First-principles data

Formula  Symmetry  System  Functional  Cleavage energy [J/m2]
orthorhombic Sb2Te3  Pnma, orthorhombic  2D sheet, layer count 1  PET-OMat-S+D3(BJ) (machine-learned potential)  0.43
monoclinic Sb4SeTe5  C2/m, monoclinic  2D sheet, 2-layer stack  PBE+D3(BJ)  0.46
tetradymite-type Sb2SeTe2  -  2D sheet, layer count 1  PBE+D3(BJ)  0.45
rhombohedral Bi2Se3  R-3m, rhombohedral  2D sheet, layer count 1  rev-vdW-DF2  0.31
monoclinic Bi4InSbTe9  Cm, monoclinic  2D sheet, layer count 1  PBE+D3(BJ)  0.45
bulk Janus 3R-MoSSe  -  2D sheet, 2-layer stack  DFT-LDA  0.26
hexagonal GaTe  P6_3/mmc, hexagonal  2D sheet, layer count 1  PBE+D3(BJ)  0.31
2H-TaS2  -  2D sheet, layer count 1  vdW-DF-C09  0.54
monoclinic InGa3Se4  Cm, monoclinic  2D sheet, 2-layer stack  PBE+D3(BJ)  0.30
monoclinic Hf3S4Se2  Cm, monoclinic  2D sheet, layer count 1  PBE+D3(BJ)  0.40
3R-GaSe  -  2D sheet, 3-layer stack  PET-OMAD-S+D3(BJ) (machine-learned potential)  0.48
orthorhombic WTe2  -  2D sheet, layer count 1  PBE+D3(BJ)  0.57